Simulation summary

[RPBE on r2SCAN geometries] Hf on Ru's site in amorphous Ru50Zr50, mean over sites (remark: not checked against measurements; a learned potential made the glass; some hops differ from the host atom's; sites were chosen for an easy hop of the host's atom): binding energy to a neighboring Ru vacancy (positive = attractive) = -0.31 eV
[r2SCAN meta-GGA] K at an Ru site in a-Ru37Ta37N26, mean value over the sites sampled (remark: not checked against measurements; a learned potential made the glass; some hops differ from the host atom's; only 1 site gave a value; sites were chosen for an easy hop of the host's atom): binding energy to a neighboring Ru vacancy (positive = attractive) = 0.81 eV